Simulation summary

Crystal; Symmetry; Case; Method; Result; lab value
C6PbSi5; P3m1; -; GFN1-xTB (tight binding); hole effective mass (harmonic mean over directions) 1.496 m0; -
O6Si2Ti; C2; +2% axial strain in the [010] direction; LAK; "hole effective mass (harmonic mean over directions) 2.925 m0; E_strain 0.765 meV atom⁻¹; σ (uniaxial, tension positive) 1.194 GPa"; -
SeTeZn2; P3m1; -; PBEsol+U; calculated energy band gap 0.55 eV; ZnSe0.5Te0.5 (alloy, F-43m): band gap 2.12 eV
ZrTi2Pb2Sn2; Fmmm; -; PET-MAD-S 1.6 (machine-learned potential); lowest optical-branch frequency at the BZ center (negative for an imaginary mode) -54.90 cm-1; -